2H-WSe₂, Cl–O defect pair (ClSe–OSe), 2H polytype, at the measured lattice, charge +1, atom: W with 1 O at 2.06 Å, 1 Cl at 2.49 Å and 4 Se at 2.52 Å, 2.1 Å from the defect; PBEsol ΔSCF on r2SCAN geometries (remark: such values missed their lab check, which had only other elements); W 4f XPS chemical shift relative to the defect-free host: 0.90 eV
vanadium on Zr's site in free-standing monolayer 1T-ZrS2; r2SCAN+rVV10 (remark: not checked against measurements); formation energy when neutral (from bcc V and hcp Zr): 2.99 eV
hexagonal Al5 W1 [#182], W_Al-V_Al pair; RPBE (remark: not checked against measurements); binding energy of the complex (energy cost of separating the pair) for Al vacancy and W on Al's site: 0.23 eV
180° domain wall on (010) in ferroelectric orthorhombic Pca2_1 ZrO₂ with N substituted for O at the wall, locally Pbca wall with tetragonal-mode reversal but no polar-layer shift, moving with O going through the metal plane, one q = -1 defect per 54 Å² of wall, located at (0.25, 0.75, 0.25) in the non-polar parent cell, 3-fold O site; PBEsol on r2SCAN+rVV10 geometries (remark: not checked against measurements); clean-wall barrier for an equal wall area: 0.650 eV
amorphous InGaZnO₄ quenched at 270 K/ps, Ga atom (bonded to 4 O; 3.09 Å from the defect) at interstitial H (charge -1; as H on metal; nearest metals Ga at 1.6 Å, Zn at 2.3 Å, Zn at 2.5 Å, In at 3.1 Å and Ga at 3.1 Å); LAK on r2SCAN geometries (remark: such values missed their lab check; a learned potential made the glass; usually not the lowest form at this charge); ⁷¹Ga C_Q: 20.9 MHz
In-Zn-O in the amorphous phase (In:Zn at. ratio 1:1), O atom (bonded to 3 In and 1 Zn; 3.82 Å from the defect) at interstitial H (charge +1; as a hydroxyl; nearest metals In at 2.3 Å, Zn at 2.5 Å, In at 2.6 Å, In at 2.6 Å and In at 2.9 Å); r2SCAN meta-GGA (remark: not checked against measurements; a learned potential made the glass; without the cell's charged background, about 0.2 eV higher per unit of positive charge; with the core hole its sign may differ); initial-state contribution to the O 1s binding energy shift from the average over O atoms in the defect-free film: 0.26 eV; initial-state ΔBE(O 1s) vs. the same atom without the defect: 0.09 eV
hexagonal Ru [#194], step running along the [1̄21̄0] direction on the (101̄0) facet, 8-fold coordinated Ru atom (cutoff 3.15 Å) on the unreconstructed (202̄1) vicinal surface, monolayer-high steps, 8.5 Å wide terraces with closely spaced top two planes, edge termination second lowest in PBEsol energy, with 6-fold coordinated Ru as its least coordinated atom; DFT (PBEsol); outward relaxation perpendicular to the vicinal surface relative to the bulk-terminated position: -0.11 angstrom; average bond length change relative to bulk: -1.3 %; ε_d − E_F (occupied states only): -2.63 eV
amorphous In-Ga-Zn oxide (In:Ga:Zn = 1:3:2), O atom (bonded to 1 In, 1 Ga and 1 Zn; 3.84 Å from the defect) at interstitial H (charge -1; as H on metal; nearest metals In at 1.8 Å, Zn at 2.2 Å, Zn at 2.9 Å, Zn at 2.9 Å and Ga at 3.1 Å); r2SCAN meta-GGA (remark: not checked against measurements; a learned potential made the glass; usually not the lowest form at this charge; includes a lasting rearrangement of the glass; without the cell's charged background, about 0.2 eV higher per unit of positive charge; with the core hole its sign may differ); initial-state contribution to the O 1s binding energy shift from the average over O atoms in the defect-free film: -0.10 eV; initial-state ΔBE(O 1s) vs. the same atom without the defect: -0.04 eV
bare amorphous Al2O3, reaction MoO2Cl2 → MoO2Cl* + Cl* at a full inhibitor layer of (dimethylamino)trimethylsilane (bound by SiMe3(NMe2) → SiC4H12N* + CH3*; 0.9 per nm²), 1.11 nm² cell, gas at 10 Pa; transition-state theory on r2SCAN+rVV10 (remark: not checked against measurements; one patch of a glass that a learned potential made; the product can fall back, so it assumes a further step that takes 1 s; with estimated vibrations); log10 of net reaction events per site per second at 250 °C, disregarding competing reactions: -4.6; log10 of net reaction events per site per second at 400 °C, disregarding competing reactions: -5.5; log10 of net reaction events per site per second at 550 °C, disregarding competing reactions: -7.2
La-doped polar orthorhombic (Pca2_1) ZrO₂ with La on 6.25% of cation sites, compensating vacancies on 1.56% and uncompensated vacancies on 3.12% of the O sites, no applied stress, one SQS realization with cell contents Zr₃₀La₂O₆₁; r2SCAN+rVV10 (remark: not checked against measurements; the gap is narrow, which makes responses unsure); Hill-averaged bulk modulus: 193 GPa; G_VRH: 95 GPa
a-MoO₃ with 4.1 OH/nm² (Mo native oxide model), reaction O-H* + MoOF4 → O-MoOF3* + HF, in-plane cell area 1.46 nm², pressure of the gas 10 Pa; transition-state theory on optB88-vdW//r2SCAN+rVV10 (remark: r2SCAN+rVV10 missed its lab check on sticking probabilities; a lower path may exist; from a constrained structure, not a true saddle; one patch of a glass that a learned potential made; with estimated vibrations); Arrhenius parameter E_a for the rate constant from the adsorbed state at 250 °C: 0.61 eV; log10 of the first-order rate constant for reaction of the adsorbed species, in s⁻¹, at 250 °C: 7.1; lg of the reactive collision probability at the surface at 250 °C: -2.0
amorphous mixed oxide of indium, gallium and zinc in the atomic proportions 1:1:2, In atom (bonded to 6 O; 3.83 Å from the defect) at an O vacancy holding one H (charge -1; as H on metal; the missing O was bonded to 1 Ga and 2 Zn; nearest metals Zn at 1.6 Å, Zn at 1.9 Å, Ga at 2.0 Å, Zn at 2.9 Å and Ga at 3.3 Å); LAK on r2SCAN geometries (remark: such values missed their lab check, which had only other elements; a learned potential made the glass; it may ionize in a larger cell; metals trap two of the electrons, and in HSE06 such forms are almost never as stable as charge +1); C_Q(¹¹⁵In): -160 MHz